First-principles data

KSr2TiCl8 (P2/m) / r2SCAN+U+rVV10 / electron density of states mass 7.7 m_e / effective density of conduction states at 300 K 5.3e+20 per cm³ / distance to the next conduction band of its spin 0.01 eV / distance to the conduction bottom of the other spin 0.65 eV / hole mass 6.4 m_e / hole density of states mass 3.6 m_e